## Ta4Nb3 in P6/mmm
PET-MAD-S 1.6 (machine-learned potential) results
heat of formation: 0.12 eV/atom